Simulation summary

DFT-LDA run on InCu2Rh (space group P4/mmm) finished: mean atomic volume = 14 Å^3/atom